With r2SCAN+rVV10, we obtain for non-crystalline Sn0.69Ga0.31O1.845 (remark: a learned potential made the glass) a harmonic phonon specific heat at 100 K of 0.163 J/(g K), a harmonic phonon specific heat at 150 K of 0.246 J/(g K), a harmonic phonon specific heat at 200 K of 0.312 J/(g K), a harmonic phonon specific heat at 250 K of 0.361 J/(g K), a harmonic phonon specific heat at 300 K of 0.398 J/(g K) and a harmonic phonon specific heat at 400 K of 0.446 J/(g K).
With r²SCAN, we obtain for a-Zr0.667Ni0.333 (remark: a learned potential made the glass) a harmonic phonon specific heat at 500 K of 0.305 J/(g K) and a harmonic phonon specific heat at 600 K of 0.307 J/(g K).